Simulation summary

Ga4Al4AsSb7 (No. 8) was studied in PET-MAD-S 1.6 (machine-learned potential), where its heat of formation equals -0.27 eV/atom.
Within HSE, Ga substituting for Ge in Ti3Ge (Pm-3n) (1 in 8) is found to have a ΔE_sub of 0.41 eV.
Within r²SCAN, TiNbCo8Cu2 (No. 8) (remark: doubtful) is found to have a mean density of states in a window of roughly ±0.4 eV centred on EF of 0.962 states/eV per atom, a spin polarisation near the Fermi level of -44.96 % and a maximum local spin moment of 1.946 μB.
Within LDA, the NiCu5(10-10) surface (No. 164) (6.5 Å film) is found to have a work function of 4.76 eV.
A neutral H interstitial defect in Nb3Pd (No. 223) (32-atom cell) was studied in mBEEF, where its mean density of states in a window of roughly ±0.4 eV centred on EF equals 1.030 states/eV per atom.
Within HSEsol, a neutral Hf vacancy (site 2 of 2) in Hf4GeC2S (No. 187) (32-atom cell) is found to have a mean density of states in a window of roughly ±0.4 eV centred on EF of 0.227 states/eV per atom.
Within r²SCAN, Pt3Ni5 (No. 65) is found to have a lattice parameter a of 7.202 angstrom, a cell parameter along the b axis of 7.474 angstrom and a unit-cell parameter c of 3.728 angstrom.
Within PET-OMat-S (machine-learned potential), Ta10AlZn (No. 12) is found to have a Voigt–Reuss–Hill shear modulus of 50.66 GPa, a Hill Young's modulus EH of 138.6 GPa, a highest Γ-point phonon frequency of the simulation cell of 305.1 cm^-1, a mixing enthalpy with respect to Cmmm Ta5Al and Cmmm Ta5Zn of -1.838 meV/atom, a Poisson's ratio (Hill) of 0.368 and a polycrystalline longitudinal sound velocity of 4.043 km s⁻¹.
Within GGA-PBEsol, the Y3Sc2(001) surface (No. 15) (8.3 Å film) is found to have a surface formation energy of 1.31 J/m².
the anti-PbCl2-type Rb2Te(010) surface (8.2 Å film) was studied in r²SCAN+D3(BJ)-ATM, where its surface formation energy equals 0.31 J/m².
Within HSE, the Pt3Cu4(101) surface (No. 139) (8.2 Å film) is found to have a mean density of states in a window of roughly ±0.2 eV centred on EF of 0.435 states/eV per atom.
the CoNi5(001) surface (No. 10) (18.0 Å film) was studied in r²SCAN, where its mean density of states in a window of roughly ±0.2 eV centred on EF equals 1.050 states/eV per atom, its spin polarisation near the Fermi level equals -72.43 % and its maximum local spin moment equals 1.916 μB.
Within GGA-PBEsol, the SrPdSb(11-20) surface (No. 187) (4.5 Å film) is found to have a mean density of states in a window of roughly ±0.2 eV centred on EF of 0.955 states/eV per atom.
A 2D sheet of WMoS3Se (No. 31) (1 layer) was studied in HSE06+D3, where its cleaving energy equals 0.36 J/m².
Within optB88-vdW, the (100) surface of AgPS (Pnma) (5.9 Å film) is found to have a work function of 4.70 eV.
Within HSE, D019 WIr3 (No. 194) is found to have a heat of formation of -0.42 eV/atom.
Al incorporated on the Cr sublattice in Z phase (NbCrN) (1 in 8) was studied in r²SCAN+rVV10, where its ΔE_sub equals 0.17 eV.
A neutral In vacancy (site 2 of 2) in CuIn2Se3Cl (P1) (35-atom cell, from the pure elements) was studied in GGA-PBEsol, where its defect formation enthalpy ΔHf equals 2.23 eV.
Within GGA-PBEsol, a neutral Y vacancy in YAuSi (No. 194) (24-atom cell, from the pure elements) is found to have a defect formation enthalpy ΔHf of 4.20 eV.
the YAuCuSi2(100) surface (No. 119) (10.1 Å film) was studied in r²SCAN, where its work function equals 4.21 eV.
The (11-20) surface of IrCo (P-6m2) (5.3 Å film) was studied in LDA, where its mean density of states in a window of roughly ±0.2 eV centred on EF equals 1.582 states/eV per atom, its spin polarisation near the Fermi level equals -21.54 % and its maximum local spin moment equals 1.717 μB.
the GaTaO4(010) surface (No. 33) (13.9 Å film) was studied in GGA-PBEsol, where its ionization potential (IP) equals 8.02 eV.
KFeAgF6 (No. 5) was studied in GGA-PBEsol, where its incompressibility equals 25 GPa.
Within mBJ, a neutral Zn vacancy in Mg2ZnO3 (No. 164) (24-atom cell) is found to have a total magnetic moment per cell of 2 μB and a maximum local spin moment of 0.268 μB.